Relaxed structures from a DFT study of these cases:
- interstitial N in HfAl (Cmcm)
- interstitial N next to a vacancy of Hf in HfAl (Cmcm)
- off-center N on Al's site in HfAl (Cmcm)
- N at a vacancy of Al near Al on Hf's site in HfAl (Cmcm)
- interstitial N next to a vacancy of Al in HfAl (Cmcm)

They can include metastable forms and reference structures, such as a clean host or a free molecule. Learned potentials proposed many of the starting structures, and made any amorphous part.

A periodic cell (Al96Hf95N), relaxed in r2SCAN:
192
Lattice="9.7542 10.8197 8.542 -9.7542 -10.8197 8.542 9.7542 -10.8197 -8.542" pbc="T T T"
Hf 6.525 -12.591 -5.361
Hf 11.381 -7.161 -5.352
Al 8.141 -10.063 -5.337
Hf 8.124 -7.171 -5.314
Hf 4.892 -14.48 -3.23
Al 4.885 -11.584 -3.206
Al 8.13 -11.583 -3.207
Hf 6.506 -9.053 -3.196
Hf 9.751 -9.052 -3.197
Al 6.468 -6.168 -3.189
Al 9.77 -6.17 -3.2
Al 12.987 -6.168 -3.202
Hf 1.646 -7.236 -1.182
Hf 1.627 -17.981 -1.054
Al 3.266 -15.462 -1.074
Hf 3.247 -12.577 -1.071
Hf 6.503 -12.576 -1.067
Al 1.6 -10.081 -1.067
Al 8.126 -10.059 -1.065
Al 4.869 -10.044 -1.064
Hf 8.128 -7.17 -1.071
Hf 11.377 -7.178 -1.059
Al 9.759 -4.651 -1.066
Al 12.994 -4.654 -1.064
Hf 9.753 -1.766 -1.064
Hf 13.01 -1.77 -1.059
Hf 3.249 -1.746 -1.074
Hf 4.831 -7.131 -1.041
Al 3.083 -4.625 -1.043
Al 6.513 -4.645 -1.05
Hf 6.487 -1.765 -1.046
Hf 16.279 -1.771 -1.045
Hf 0.002 -19.859 1.068
Al -0.029 -16.985 1.068
Al 3.285 -16.983 1.068
Hf 1.629 -14.48 1.068
Hf 4.887 -14.454 1.068
Al 1.597 -11.585 1.068
Al 4.865 -11.568 1.068
Al 8.127 -11.572 1.068
Hf 9.761 -9.061 1.068
Hf -0.026 -8.972 1.068
Hf 3.2 -9.035 1.068
Hf 6.5 -9.047 1.068
Al 3.18 -6.188 1.068
Al 6.514 -6.161 1.068
Al 9.75 -6.171 1.068
Al 12.997 -6.165 1.068
Hf 4.801 -3.671 1.068
Hf 8.146 -3.637 1.068
Hf 11.378 -3.649 1.068
Hf 14.62 -3.646 1.068
Al 1.66 -3.326 1.068
Al 4.859 -0.761 1.068
Al 8.13 -0.752 1.068
Al 11.379 -0.761 1.068
Al 14.632 -0.759 1.068
Al 17.916 -0.761 1.068
Al 1.628 -0.681 1.068
Al 0.198 -4.694 3.125
Al -3.265 -15.465 3.219
Al -0.006 -15.472 3.205
Al 3.266 -15.462 3.209
Hf -3.25 -12.58 3.196
Hf 0 -12.601 3.224
Hf 3.247 -12.577 3.207
Hf 6.503 -12.576 3.202
Al -1.607 -10.086 3.228
Al 1.6 -10.081 3.203
Al 8.126 -10.059 3.201
Al 4.869 -10.044 3.2
Hf 8.128 -7.17 3.206
Hf 11.377 -7.178 3.194
Hf -1.575 -7.118 3.163
Hf 4.831 -7.131 3.176
Al -3.223 -4.655 3.171
Al 9.759 -4.651 3.202
Al 12.994 -4.654 3.199
Al 3.083 -4.625 3.179
Al 6.513 -4.645 3.185
Hf 0.015 -1.781 3.198
Hf 6.487 -1.765 3.182
Hf 9.753 -1.766 3.199
Hf 13.01 -1.77 3.195
Hf 3.249 -1.746 3.21
Al 1.617 0.769 3.216
Al 4.88 0.764 3.202
Al 8.12 0.759 3.207
Al 11.383 0.762 3.197
Al 14.638 0.754 3.206
Hf 8.123 3.638 3.183
Hf 14.648 3.634 3.177
Hf 4.888 3.653 3.23
Hf 11.383 3.663 3.219
Hf 1.646 -7.236 3.318
Hf -1.624 -14.475 5.348
Hf 1.622 -14.464 5.337
Al -4.864 -11.579 5.337
Al 4.885 -11.584 5.342
Al 8.13 -11.583 5.342
Hf 3.243 -9.055 5.338
Hf 6.506 -9.053 5.332
Hf 9.751 -9.052 5.332
Hf -3.259 -9.048 5.324
Hf 0.008 -9.047 5.347
Al -3.213 -6.163 5.324
Al 6.468 -6.168 5.324
Al 9.77 -6.17 5.335
Al 12.987 -6.168 5.337
Hf 8.13 -3.655 5.33
Hf -1.578 -3.65 5.29
Hf 4.846 -3.645 5.288
Hf 11.376 -3.644 5.34
Al 1.618 -0.765 5.341
Al 4.89 -0.759 5.341
Al 8.115 -0.767 5.326
Al 11.382 -0.763 5.327
Hf 3.254 1.757 5.332
Hf 9.762 1.773 5.33
Hf 12.997 1.764 5.34
Al 9.75 4.674 5.325
Al 13.038 4.664 5.318
Hf -4.908 -14.465 5.389
Hf 4.892 -14.48 5.365
Al -1.639 -11.587 5.351
Al 1.628 -11.583 5.35
Al 3.284 -6.155 5.359
Al -0.004 -6.145 5.353
Hf 1.623 -3.651 5.439
Hf 6.495 1.772 5.353
Al 6.541 4.657 5.354
Hf -4.866 -7.166 7.447
Hf 8.124 -7.171 7.45
Al 8.147 0.734 7.449
Al -8.137 -10.05 7.461
Al -4.874 -10.055 7.475
Al -1.634 -10.061 7.47
Al 1.629 -10.058 7.48
Al 4.883 -10.066 7.471
Al 8.141 -10.063 7.473
Hf -1.632 -7.182 7.494
Hf 1.629 -7.157 7.459
Hf 4.894 -7.186 7.501
Al -0.038 -4.652 7.494
Al 3.297 -4.653 7.49
Al 9.748 -4.652 7.473
Al -3.23 -4.64 7.457
Al 6.489 -4.645 7.458
Hf -0.006 -1.763 7.479
Hf 3.254 -1.764 7.476
Hf 6.505 -1.76 7.482
Hf 9.754 -1.782 7.453
Al 1.627 0.757 7.471
Al 4.863 0.764 7.479
Hf 4.872 3.654 7.455
Hf 8.179 3.702 7.515
Al 6.532 6.165 7.507
Hf 9.769 9.038 7.48
Al 9.952 6.126 7.552
Hf -3.248 -9.055 9.61
Hf -0.01 -9.061 9.61
Hf 3.263 -9.062 9.61
Hf 6.509 -9.064 9.61
Hf -6.507 -9.046 9.61
Al -3.272 -6.16 9.61
Al 0.01 -6.175 9.61
Al 3.247 -6.174 9.61
Al 6.534 -6.164 9.61
Hf 1.63 -3.657 9.61
Hf -1.641 -3.637 9.61
Hf 4.898 -3.643 9.61
Hf 8.123 -3.634 9.61
Al 1.624 -0.763 9.61
Al 4.875 -0.755 9.61
Al 8.157 -0.733 9.61
Hf 3.227 1.77 9.61
Hf 6.517 1.76 9.61
N 8.133 3.341 9.61
Al 6.48 4.6 9.61
Hf 8.227 7.163 9.61
Al -0.038 -4.652 11.726
Al 3.297 -4.653 11.729
Hf -0.005 -1.763 11.741
Hf 3.254 -1.764 11.744
Al 1.627 0.757 11.749
Al 4.863 0.764 11.741
Al -3.23 -4.64 11.762
Hf 4.872 3.654 11.764
Hf 1.623 -3.651 13.78
Hf -1.578 -3.65 13.929
Al 1.618 -0.765 13.879
Hf 3.254 1.757 13.888

A periodic cell (Al96Hf95N), relaxed in r2SCAN:
192
Lattice="9.7542 10.8197 8.542 -9.7542 -10.8197 8.542 9.7542 -10.8197 -8.542" pbc="T T T"
Hf 6.521 -12.584 -5.36
Hf 11.381 -7.162 -5.355
Al 8.137 -10.059 -5.341
Hf 8.116 -7.165 -5.306
Hf 4.88 -14.472 -3.202
Al 4.886 -11.584 -3.212
Al 8.133 -11.584 -3.208
Hf 6.504 -9.051 -3.192
Hf 9.752 -9.054 -3.196
Al 6.442 -6.165 -3.183
Al 9.775 -6.165 -3.199
Al 12.99 -6.169 -3.203
Hf 1.622 -17.981 -1.056
Al 3.252 -15.467 -1.069
Hf 3.26 -12.587 -1.074
Hf 6.504 -12.581 -1.069
Al 1.625 -10.099 -1.072
Al 4.873 -10.068 -1.071
Al 8.128 -10.06 -1.065
Hf 1.622 -7.262 -1.135
Hf 8.125 -7.165 -1.08
Hf 11.381 -7.177 -1.057
Al 12.995 -4.652 -1.07
Al 6.494 -4.599 -1.059
Al 9.778 -4.649 -1.068
N 4.836 -3.349 -1.051
Hf 3.284 -1.828 -1.071
Hf 6.481 -1.772 -1.058
Hf 9.775 -1.765 -1.065
Hf 13.003 -1.763 -1.066
Hf 16.259 -1.759 -1.058
Hf 4.83 -7.184 -1.04
Al 6.492 -6.158 1.049
Al 3.089 -6.114 1.007
Al 1.593 -3.382 1.02
Hf 0.008 -19.866 1.062
Al -0.034 -16.988 1.069
Al 3.279 -16.982 1.066
Hf 1.624 -14.482 1.07
Hf 4.888 -14.461 1.064
Al 1.633 -11.6 1.066
Al 4.873 -11.576 1.072
Al 8.129 -11.576 1.071
Hf 0.011 -9.075 1.066
Hf 3.237 -9.056 1.053
Hf 6.488 -9.042 1.058
Hf 9.757 -9.048 1.06
Al 0.144 -6.18 1.069
Al 9.751 -6.162 1.061
Al 13.019 -6.169 1.066
Hf 4.808 -3.698 1.052
Hf 8.128 -3.64 1.065
Hf 11.392 -3.647 1.073
Hf 14.614 -3.633 1.052
Al 8.141 -0.756 1.065
Al 11.381 -0.759 1.07
Al 14.628 -0.752 1.069
Al 17.909 -0.768 1.059
Al 1.637 -0.696 1.061
Al 4.844 -0.729 1.085
Al -3.254 -15.472 3.213
Al -0.01 -15.466 3.204
Al 3.261 -15.468 3.205
Hf -3.247 -12.586 3.213
Hf -0.001 -12.578 3.2
Hf 3.253 -12.591 3.211
Hf 6.507 -12.58 3.211
Al 1.635 -10.089 3.2
Al 8.13 -10.054 3.2
Al -1.63 -10.044 3.204
Al 4.867 -10.042 3.2
Hf 8.117 -7.161 3.195
Hf 11.382 -7.166 3.191
Hf -1.588 -7.124 3.15
Hf 4.822 -7.123 3.158
Al 13.014 -4.65 3.201
Al -3.278 -4.645 3.188
Al 0.162 -4.639 3.184
Al 3.061 -4.648 3.175
Al 6.516 -4.648 3.185
Al 9.749 -4.646 3.199
Hf 0.016 -1.767 3.187
Hf 3.23 -1.766 3.188
Hf 6.489 -1.768 3.175
Hf 9.752 -1.758 3.206
Hf 13.007 -1.772 3.196
Al 1.62 0.766 3.213
Al 4.873 0.763 3.208
Al 8.117 0.758 3.205
Al 11.387 0.757 3.204
Al 14.634 0.76 3.208
Hf 4.88 3.65 3.225
Hf 8.126 3.644 3.19
Hf 11.382 3.644 3.209
Hf 14.625 3.646 3.185
Hf 1.629 -7.248 3.286
Hf -1.63 -14.473 5.344
Hf 1.632 -14.46 5.332
Al -1.618 -11.58 5.342
Al 1.627 -11.581 5.344
Al 4.881 -11.576 5.339
Al 8.13 -11.577 5.344
Al -4.88 -11.544 5.316
Hf 0.006 -9.059 5.341
Hf 3.249 -9.054 5.341
Hf 6.505 -9.054 5.334
Hf 9.756 -9.058 5.341
Hf -3.254 -9.049 5.341
Al -3.216 -6.168 5.323
Al -0.03 -6.167 5.347
Al 6.462 -6.171 5.322
Al 9.76 -6.17 5.331
Al 12.991 -6.165 5.339
Hf -1.599 -3.651 5.285
Hf 4.838 -3.653 5.275
Hf 8.118 -3.652 5.333
Hf 11.378 -3.652 5.331
Al 1.623 -0.768 5.338
Al 4.875 -0.768 5.333
Al 8.112 -0.762 5.333
Al 11.386 -0.772 5.331
Hf 3.251 1.761 5.338
Hf 6.496 1.767 5.346
Hf 9.757 1.759 5.338
Hf 13.001 1.769 5.345
Al 9.765 4.655 5.344
Hf -4.909 -14.485 5.374
Hf 4.878 -14.47 5.355
Al 3.273 -6.165 5.351
Hf 1.625 -3.656 5.436
Al 6.534 4.652 5.353
Al 12.987 4.7 5.38
Al -8.103 -10.058 7.463
Al -4.897 -10.077 7.473
Al -1.626 -10.063 7.473
Al 1.631 -10.055 7.479
Al 4.877 -10.063 7.473
Al 8.134 -10.06 7.474
Hf -4.868 -7.169 7.451
Hf -1.638 -7.185 7.496
Hf 1.622 -7.158 7.457
Hf 4.886 -7.188 7.496
Hf 8.12 -7.168 7.45
Al -0.049 -4.656 7.484
Al 3.299 -4.655 7.485
Al -3.226 -4.646 7.461
Al 6.469 -4.646 7.459
Al 9.748 -4.65 7.47
Hf -0.001 -1.764 7.48
Hf 3.253 -1.765 7.48
Hf 6.496 -1.764 7.471
Hf 9.747 -1.767 7.468
Al 1.629 0.757 7.472
Al 4.875 0.756 7.475
Al 8.126 0.767 7.47
Hf 4.878 3.65 7.459
Hf 8.163 3.68 7.525
Al 6.516 6.178 7.489
Al 9.805 6.184 7.5
Hf 9.791 9.039 7.473
Hf -3.254 -9.058 9.607
Hf -0.004 -9.062 9.614
Hf 3.259 -9.059 9.614
Hf 6.503 -9.064 9.611
Hf -6.509 -9.032 9.62
Al -3.271 -6.165 9.613
Al 0.006 -6.175 9.609
Al 3.239 -6.175 9.607
Al 6.522 -6.169 9.61
Hf 1.624 -3.655 9.595
Hf -1.637 -3.646 9.623
Hf 4.883 -3.649 9.629
Hf 8.115 -3.641 9.604
Al 1.624 -0.76 9.611
Al 4.88 -0.76 9.612
Al 8.124 -0.757 9.609
Hf 3.249 1.764 9.608
Hf 6.507 1.772 9.603
Al 6.461 4.658 9.61
Hf 8.184 7.142 9.638
Al -0.007 -4.659 11.737
Al 3.243 -4.667 11.741
Hf 3.247 -1.767 11.744
Al 1.623 0.763 11.744
Al 4.884 0.766 11.734
Al -3.242 -4.645 11.761
Hf 0.006 -1.766 11.753
Hf 4.871 3.646 11.759
Hf 1.608 -3.639 13.818
Hf -1.587 -3.64 13.899
Al 1.644 -0.758 13.881
Hf 3.254 1.777 13.867

A periodic cell (Al95Hf96N), relaxed in r2SCAN:
192
Lattice="9.7542 10.8197 8.542 -9.7542 -10.8197 8.542 9.7542 -10.8197 -8.542" pbc="T T T"
Al 8.162 -10.067 -5.35
Hf 6.495 -12.58 -5.322
Hf 8.131 -7.179 -5.348
Hf 11.378 -7.187 -5.349
Hf 4.875 -14.472 -3.195
Al 4.865 -11.579 -3.202
Al 8.139 -11.577 -3.206
Hf 6.51 -9.069 -3.219
Hf 9.765 -9.057 -3.197
Al 6.499 -6.175 -3.203
Al 9.756 -6.171 -3.207
Al 12.998 -6.171 -3.209
Hf 1.624 -18.007 -1.058
Al 3.244 -15.472 -1.066
Hf 3.252 -12.583 -1.062
Hf 6.506 -12.58 -1.077
Al 1.626 -10.064 -1.066
Al 4.882 -10.057 -1.071
Al 8.127 -10.057 -1.069
Hf 1.628 -7.185 -1.078
Hf 4.869 -7.169 -1.065
Hf 8.128 -7.169 -1.067
Hf 11.378 -7.175 -1.072
Al 6.496 -4.651 -1.062
Al 9.757 -4.652 -1.068
Al 13.004 -4.656 -1.072
Al 3.23 -4.641 -1.062
Hf 6.496 -1.768 -1.088
Hf 9.76 -1.763 -1.061
Hf 13 -1.77 -1.066
Hf 16.249 -1.76 -1.085
Hf 3.275 -1.75 -1.075
Hf 0.019 -19.857 1.068
Al 0.002 -16.981 1.068
Al 3.25 -16.992 1.068
Hf 1.623 -14.466 1.068
Hf 4.876 -14.467 1.068
Al 1.623 -11.579 1.068
Al 4.886 -11.578 1.068
Al 8.128 -11.578 1.068
Hf 0.001 -9.052 1.068
Hf 3.254 -9.059 1.068
Hf 6.501 -9.053 1.068
Hf 9.752 -9.057 1.068
Al 3.227 -6.159 1.068
Al 6.495 -6.166 1.068
Al 9.76 -6.171 1.068
Al 13 -6.172 1.068
Al 0.014 -6.148 1.068
Hf 8.136 -3.653 1.068
Hf 11.387 -3.65 1.068
Hf 1.58 -3.569 1.068
Hf 4.847 -3.613 1.068
Hf 14.605 -3.646 1.068
N -0.004 -2.073 1.068
Al 4.923 -0.754 1.068
Al 8.117 -0.762 1.068
Al 11.385 -0.759 1.068
Al 14.618 -0.758 1.068
Al 17.855 -0.81 1.068
Al -3.256 -15.469 3.207
Al 0.001 -15.47 3.206
Al 3.244 -15.472 3.201
Hf -3.249 -12.58 3.205
Hf 0.001 -12.583 3.203
Hf 3.252 -12.583 3.198
Hf 6.506 -12.58 3.213
Al -1.622 -10.06 3.204
Al 1.626 -10.064 3.202
Al 4.882 -10.057 3.206
Al 8.127 -10.057 3.205
Hf -1.627 -7.173 3.199
Hf 1.628 -7.185 3.214
Hf 4.869 -7.169 3.201
Hf 8.128 -7.169 3.202
Hf 11.378 -7.175 3.208
Al -3.271 -4.65 3.202
Al 0.009 -4.684 3.226
Al 6.496 -4.651 3.197
Al 9.757 -4.652 3.203
Al 13.004 -4.656 3.208
Al 3.23 -4.641 3.198
Hf 6.496 -1.768 3.223
Hf 9.76 -1.763 3.196
Hf 13 -1.77 3.202
Hf 0.018 -1.735 3.171
Hf 3.275 -1.75 3.211
Al 1.65 0.717 3.163
Al 4.87 0.763 3.198
Al 8.132 0.758 3.204
Al 11.382 0.76 3.203
Al 14.62 0.756 3.2
Hf 4.88 3.65 3.201
Hf 8.13 3.647 3.198
Hf 11.38 3.649 3.203
Hf 14.63 3.644 3.197
Hf -4.886 -14.462 5.349
Hf -1.628 -14.468 5.346
Hf 1.625 -14.463 5.341
Hf 4.875 -14.472 5.331
Al -4.88 -11.571 5.336
Al -1.621 -11.58 5.338
Al 1.629 -11.581 5.339
Al 4.865 -11.579 5.338
Al 8.139 -11.577 5.341
Hf -3.249 -9.057 5.341
Hf 0.005 -9.06 5.338
Hf 3.247 -9.052 5.336
Hf 9.765 -9.057 5.332
Al -3.247 -6.17 5.339
Al -0.004 -6.174 5.347
Al 3.252 -6.164 5.339
Al 6.499 -6.175 5.338
Al 9.756 -6.171 5.343
Al 12.998 -6.171 5.345
Hf -1.632 -3.643 5.327
Hf 1.631 -3.639 5.337
Hf 4.868 -3.642 5.328
Hf 8.126 -3.648 5.332
Hf 11.379 -3.643 5.337
Al 4.874 -0.752 5.341
Al 8.133 -0.76 5.339
Al 11.384 -0.761 5.339
Al 1.642 -0.746 5.334
Hf 3.249 1.765 5.343
Hf 6.505 1.763 5.337
Hf 9.759 1.76 5.339
Hf 13.002 1.768 5.341
Al 6.507 4.65 5.338
Al 9.751 4.645 5.331
Al 13.006 4.656 5.339
Hf 6.51 -9.069 5.355
Al -8.104 -10.103 7.514
Al -4.884 -10.057 7.48
Al -1.622 -10.062 7.473
Al 1.628 -10.06 7.474
Al 4.866 -10.064 7.478
Al 8.162 -10.067 7.486
Hf -4.874 -7.17 7.477
Hf -1.624 -7.173 7.48
Hf 1.626 -7.171 7.474
Hf 4.875 -7.176 7.48
Hf 8.131 -7.179 7.483
Al 9.755 -4.651 7.472
Al -3.247 -4.647 7.474
Al -0.001 -4.645 7.471
Al 3.253 -4.648 7.474
Al 6.498 -4.65 7.47
Hf 0.004 -1.758 7.472
Hf 3.252 -1.761 7.474
Hf 6.505 -1.76 7.472
Hf 9.755 -1.763 7.474
Al 1.629 0.761 7.479
Al 4.88 0.761 7.476
Al 8.132 0.76 7.474
Hf 4.873 3.646 7.471
Hf 8.127 3.647 7.479
Al 9.763 6.136 7.451
Al 6.483 6.169 7.476
Hf 9.772 9.085 7.506
Hf -6.497 -9.061 9.61
Hf 0 -9.059 9.61
Hf 3.249 -9.052 9.61
Hf 6.504 -9.06 9.61
Hf -3.241 -9.043 9.61
Al -3.248 -6.162 9.61
Al 0.003 -6.166 9.61
Al 3.247 -6.165 9.61
Al 6.5 -6.169 9.61
Hf -1.621 -3.644 9.61
Hf 1.625 -3.645 9.61
Hf 4.876 -3.646 9.61
Hf 8.127 -3.649 9.61
Al 1.627 -0.759 9.61
Al 4.879 -0.76 9.61
Al 8.131 -0.76 9.61
Hf 3.256 1.764 9.61
Hf 6.506 1.76 9.61
Al 6.495 4.648 9.61
Hf 8.129 7.169 9.61
Al -3.247 -4.647 11.745
Al -0.001 -4.645 11.749
Al 3.253 -4.648 11.746
Hf 0.004 -1.758 11.748
Hf 3.252 -1.761 11.745
Al 1.629 0.761 11.741
Al 4.88 0.761 11.743
Hf 4.873 3.646 11.749
Hf -1.632 -3.643 13.893
Hf 1.631 -3.639 13.883
Al 1.642 -0.746 13.886
Hf 3.249 1.765 13.876
